- GaAl2P2Sb (Imm2), neutral Al-site vacancy (VAl) (next to 4 P), 30-atom cell, from the pure elements: LDA (remark: doubtful: it includes the strain energy of another functional's geometry) ΔEf 4.39 eV
- Zr3AlCN (P-3m1), neutral Zr-site vacancy (VZr) (next to 3 C), 36-atom cell, from the pure elements: LDA (remark: doubtful: it includes the strain energy of another functional's geometry) ΔEf 6.00 eV
- InGa3N2As2 (Pm), neutral Ga vacancy (site 1 of 3), 32-atom cell, from the pure elements: HSE06 (remark: doubtful: it includes the strain energy of another functional's geometry) ΔEf 2.17 eV
- TiMo3S6Se2 (Pmm2), neutral S on the Se site (SSe), 24-atom cell, from the pure elements: LDA (remark: doubtful: it includes the strain energy of another functional's geometry) ΔEf -0.53 eV
- ZrTi4NbN6 (P3m1), neutral Zr on the Nb site (ZrNb), 48-atom cell, from the pure elements: PET-OMat-S (machine-learned potential) (remark: doubtful: the cells may differ in a second way, such as a distortion that only some of them made, so their differences needn't come from the stated change) ΔEf -1.65 eV
- SnGe4SiN8 (F-43m), neutral O interstitial, 28-atom cell, from the pure elements: r2SCAN ΔEf 0.64 eV
- Ba8SrPt4 (P-1), neutral interstitial C atom (C_{i}), 26-atom cell, from the pure elements: r2SCAN ΔEf 1.94 eV
- Pd5AuIn6 (P2/m), neutral Pd-site vacancy (VPd) (site 2 of 3), 24-atom cell, from the pure elements: PBEsol ΔEf 0.94 eV
- Pd7Al (Fm-3m), neutral Pd-site vacancy (VPd) (next to 12 Pd), 32-atom cell, Al-rich: PBEsol ΔEf 1.30 eV
- Ca2Rh3Ni (R-3m), neutral interstitial C atom (C_{i}), 24-atom cell, from the pure elements: HSE06 (remark: doubtful: it includes the strain energy of another functional's geometry) ΔEf 0.05 eV
- SrNiSn2Ge (I4mm), neutral Ni on the Ge site (NiGe), 25-atom cell, from the pure elements: HSE06 (remark: doubtful: it includes the strain energy of another functional's geometry) ΔEf 0.85 eV
- Li2CaThTe4 (P2/m), neutral interstitial Cu atom (Cu_{i}), 32-atom cell, from the pure elements: r2SCAN ΔEf 1.01 eV